| Crystal | Space group | System | Method | Remark | Result |
|---|---|---|---|---|---|
| I6 Na2 Pd1 | R-3 | - | r2SCAN+D3(BJ) | - | harmonic mean of the directional hole effective masses 0.571 m_0; arithmetic mean of the Voigt and Reuss shear moduli 7.85 GPa; aggregate Young's modulus Y (VRH) 20.25 GPa; elastic stiffness constant C$_{11}$ 29.91 GPa; elastic stiffness constant C$_{12}$ 11.69 GPa |
| orthorhombic tridymite (SiO2) | C2221 | +1% uniaxial strain along [100] | MS-B86bl | doubtful | harmonic mean of the directional hole effective masses 2.071 m_0 |
| Al4 Ge1 O10 Zr1 | Amm2 | - | DFT (r2SCAN) | - | harmonic mean of the directional hole effective masses 1.370 m_0 |
| InS | Pnnm | +3% uniaxial strain along [100], other dimensions held | DFT (PBEsol) | doubtful: it relaxed to a cell whose proportions differ from the given one's by over 8% | harmonic mean of the directional hole effective masses 0.374 m_0; strain-induced change in total energy 1.204 meV/atom; tension-positive uniaxial stress 0.697 GPa |
| Ge2 N8 Si1 Sn3 | R3m | +0.5% [1-100] uniaxial strain | DFT (r2SCAN) | - | harmonic mean of the directional hole effective masses 0.661 m_0; strain-induced change in total energy 0.284 meV/atom; tension-positive uniaxial stress 1.885 GPa |
| Al3 As4 Ga4 Sb3 | Imm2 | - | DFT (PBEsol) | doubtful: the gap is so narrow that the bands may be inverted | harmonic mean of the directional hole effective masses 0.085 m_0 |
| CH2ClI | Pna21 | - | DFT (r2SCAN) | - | harmonic mean of the directional hole effective masses 2.716 m_0 |
| Co1 H6 K1 Pb1 | Cm | - | DFT (PBEsol) | doubtful | harmonic mean of the directional hole effective masses 1.826 m_0 |
| xenotime-type scandium(III) phosphate | - | +0.8% [100] uniaxial strain | DFT (r2SCAN) | doubtful | harmonic mean of the directional hole effective masses 2.507 m_0 |
| monoclinic hafnium(IV) oxide | - | strained +4.5% in shear between [010] and [001] | rSCAN | doubtful | harmonic mean of the directional hole effective masses 2.556 m_0 |
| C5 Fe1 O5 | C2/c | at a pressure of 3 GPa | HSE06+D3 | doubtful | harmonic mean of the directional hole effective masses 5.067 m_0 |
| Hf1 Pb2 Se4 | I4/mmm | - | DFT (r2SCAN) | doubtful | harmonic mean of the directional hole effective masses 0.182 m_0 |